Calculations on a nearest-neighbor $\mathrm{Cu_{i}}$–$\mathrm{N_{O}}$ pair in alpha-alumina (#167) (charge +1, spin 1/2, about C1 symmetry, nucleus: O with 4 Al at 1.89 to 2.12 Å and 1 Cu at 2.04 Å, 2.04 Å from the atom with the most spin) with HSE06 yield an isotropic ¹⁷O hyperfine coupling a of -15.3 MHz, an axial ¹⁷O hyperfine coupling b (A∥ = a + 2b) of -6.92 MHz, a quadrupole coupling eQVzz/h of ¹⁷O of 2.27 MHz, a field-gradient asymmetry η of 0.38, a net spin on the atom (in its Voronoi cell) of 0.032 electrons and a net s spin on the atom (in its PAW sphere) of 0.002 electrons.
With HSE06, we obtain for a nearest-neighbor $\mathrm{Ti_{Hf}}$–$\mathrm{In_{Hf}}$ pair in monoclinic hafnium oxide (#14) (charge 0, spin 1/2, about C1 symmetry, nucleus: O with 3 Hf at 2.04 to 2.15 Å, 2.67 Å from the atom with the most spin) (remark: a lower, rearranged state exists) an isotropic ¹⁷O hyperfine coupling a of -9.61 MHz, an axial ¹⁷O hyperfine coupling b (A∥ = a + 2b) of -8.53 MHz, a quadrupole coupling eQVzz/h of ¹⁷O of 0.87 MHz, a field-gradient asymmetry η of 0.78, a net spin on the atom (in its Voronoi cell) of 0.048 electrons and a net s spin on the atom (in its PAW sphere) of 0.002 electrons.
With PBEsol on HSE06 geometries, we obtain for Ga on Zr's site next to a vacancy of O in monoclinic ZrO2 (P21/c) (charge +2, spin 1/2, on the O site with 3 Zr at a mean 2.09 Å, about C1 symmetry, nucleus: O with 1 Ga at 1.97 Å and 2 Zr at 2.18 to 2.68 Å, with the most spin) an isotropic ¹⁷O hyperfine coupling a of -26.8 MHz, an axial ¹⁷O hyperfine coupling b (A∥ = a + 2b) of -92.9 MHz, a quadrupole coupling eQVzz/h of ¹⁷O of -7.91 MHz and a net spin on the atom (in its Voronoi cell) of 0.624 electrons.
Calculations on a nearest-neighbor $\mathrm{N_{O}}$–$\mathrm{Al_{Zr}}$ pair in HfZrO$_{4}$ (HZO) (#7) (polar orthorhombic phase, Hf and Zr in alternate (001) planes, charge -1, spin 1/2, on the O site with 1 Hf and 2 Zr at a mean 2.11 Å, about C1 symmetry, nucleus: O with 2 Hf at 2.12 to 2.27 Å and 2 Zr at 2.14 to 2.28 Å, 2.91 Å from the atom with the most spin) with PBEsol on HSE06 geometries yield an isotropic ¹⁷O hyperfine coupling a of -5.54 MHz, an axial ¹⁷O hyperfine coupling b (A∥ = a + 2b) of -3.41 MHz, a quadrupole coupling eQVzz/h of ¹⁷O of -0.93 MHz and a net spin on the atom (in its Voronoi cell) of 0.023 electrons.